Computed values

Task: estimate the DFT (r2SCAN) result for Hf3TiN (C2/m).
Answer: ε_2^inter(0.5 eV) 41, ε_2^inter(0.75 eV) 29, ε_2^inter(1 eV) 31, ε_2^inter(1.25 eV) 26, ε_2^inter(1.5 eV) 18 and ε_2^inter(2 eV) 20